{"compound": "FeNiAs", "space_group": "P-62m", "method": "PBEsol", "remark": "not the ground state", "spin polarisation of the electronic states near the Fermi level [%]": -51.19, "modulus of rigidity (Hill average) [GPa]": 64.26, "VRH-averaged elastic modulus E [GPa]": 173.2, "single-crystal elastic constant C11 [GPa]": 265.5, "single-crystal elastic constant C12 [GPa]": 150.9, "single-crystal elastic constant C13 [GPa]": 155.4}
{"compound": "HfTa2MoO6", "space_group": "R3", "method": "r²SCAN", "spin polarisation of the electronic states near the Fermi level [%]": 42.08}